Simulation summary

SCAN0 run on In₂PAs (R3m) finished: calculated band gap = 1.5 eV
B1WC run on CeOHI (R3̄m) finished: calculated band gap = 1.6 eV